Simulation summary

## GePt$_6$Ta (space group P4/mmm)
PET-MAD-S 1.6 (machine-learned potential) results
heat of formation: -0.49 eV per atom

## CuIn$_2$NaSe$_4$ (space group Ama2)
vdW-DF-C09 results
heat of formation: -0.49 eV per atom

## C$_4$MoSi$_2$Ti (space group P3m1)
PBEsol results
heat of formation: 0.12 eV per atom

## Ge$_2$Ir (space group Fm-3m)
LAK results
heat of formation: -0.22 eV per atom

## Cu3BiS4 (space group I-42m)
LDA results
remark: doubtful: it includes the strain energy of another functional's geometry
heat of formation: -0.31 eV per atom

## BiSc$_5$Te$_4$ (space group Immm)
HSE06 results
heat of formation: -1.17 eV per atom

## RbMg4PAs2 (space group P4/mmm)
OFR2 results
heat of formation: -0.71 eV per atom

## LaO$_6$Sr$_2$Ta (space group C2/m)
vdW-DF2 results
remark: doubtful: it includes the strain energy of another functional's geometry
heat of formation: -3.51 eV per atom

## CuGaInO$_4$ (space group R3m)
rVV10 results
remark: doubtful: it includes the strain energy of another functional's geometry
heat of formation: -1.46 eV per atom

## Na$_2$S$_4$TaV (space group P-62m)
SCAN results
remark: doubtful: it includes the strain energy of another functional's geometry
heat of formation: -1.30 eV per atom

## MoN$_4$Ru$_2$Ti (space group P3m1)
BLYP results
remark: doubtful: it includes the strain energy of another functional's geometry
heat of formation: -0.25 eV per atom

## ordered Sn$_{0.5}$Ge$_{0.5}$Se (space group P4/mmm)
PBEsol results
heat of formation: -0.30 eV per atom

## NbNi$_7$ (space group Fm-3m)
SevenNet-0 (machine-learned potential) results
heat of formation: -0.15 eV per atom

## BiO$_6$PtTl (space group P312)
HSE06 results
remark: doubtful: it includes the strain energy of another functional's geometry
heat of formation: -0.64 eV per atom

## Ni$_4$Rh$_5$ (space group C2/m)
PBEsol results
heat of formation: 0.05 eV per atom

## Cu2HfS2Se (space group C2/m)
PET-OMAD-S (machine-learned potential) results
heat of formation: -0.86 eV per atom

## Ti4MnMoNi2 (space group P4/mmm)
OFR2 results
heat of formation: -0.32 eV per atom

## Bi$_4$Ga$_7$P$_2$Sb (space group R3m)
r2SCAN results
heat of formation: -0.10 eV per atom

## Au$_3$PSSe$_3$ (space group Cm)
PBEsol results
heat of formation: 0.04 eV per atom

## N$_3$Sc$_2$ (space group P-3m1)
LDA results
remark: doubtful: it relaxed to a cell whose proportions differ from the given one's by over 8%
heat of formation: -0.83 eV per atom

## Co$_3$NbSi$_2$ (space group P4/mmm)
MS2 results
remark: doubtful: it includes the strain energy of another functional's geometry
heat of formation: -0.39 eV per atom

## CuGdSTe (space group R-3m)
PET-OMat-S (machine-learned potential) results
heat of formation: -1.15 eV per atom

## AgCd$_2$InSe$_4$ (space group Cm)
HSE06 results
remark: doubtful: it includes the strain energy of another functional's geometry
heat of formation: -0.63 eV per atom

## S$_6$Sn$_2$V (space group R-3)
HSE06+D3(BJ) results
remark: doubtful: a missing or small moment may come from starting with too little spin, or none
heat of formation: -0.64 eV per atom